Calculated properties

| Compound | Space group | Case | Method | Result |
|---|---|---|---|---|
| TiVGe | I4/mmm | - | PBEsol+DMFT | largest long-lived d-shell local moment in the paramagnetic state 0.175 μB; largest instantaneous d-shell magnetic moment 1.851 μB; mass enhancement m*/m 1.246 |
| ScAgSnS3 | Cmcm, orthorhombic | - | HISS | calculated min. direct gap 2.182 eV |
| Fe2CoNi | Pmmm, orthorhombic | (110) slab, 4.0 Å film | PBEsol | surface energy γ 2.42 J/m² |
| Mg2Cd2SeTe3 | R3m, rhombohedral | - | HSE06 | calculated maximum gap around the Fermi energy 1.575 eV; calculated HOMO-LUMO energy gap ΔE_HL 1.575 eV |
| Cd2SnSiP4 | I-4 | (100) surface, 14.4 Å film | SevenNet-l3i5 (machine-learned potential) | surface energy γ 0.65 J/m² |
| Ge8Se3STe4 | - | sheet | PBEsol | mixing energy relative to isostructural Ge2SeTe and Ge2STe sheets -0.450 meV/atom |
| Ti2RuZn | P4/mmm, tetragonal | neutral V_Zn, 32-atom cell | HSE06 | D(E) averaged from about 0.4 eV below to about 0.4 eV above E_F 0.412 states/eV per atom |
| TiNb5C3 | R3, rhombohedral | neutral V_Nb (site 3 of 3), 36-atom cell, from the pure elements | r2SCAN | defect formation energy 5.09 eV |